Simulation summary

free-standing (-111) slab of monoclinic (P21/c) ZrO2 with 6 cation layers, bare, doped with 2 Ga for Zr and 1 O vacancy per 44 Å² cell, dopants in the second cation layer
functional: PBEsol on r2SCAN+rVV10 geometries
remark: the same calculation in r2SCAN+rVV10 missed its lab check
E(Ga at site) − E(Ga at mid-film), negative if favorable: -0.263 eV per Ga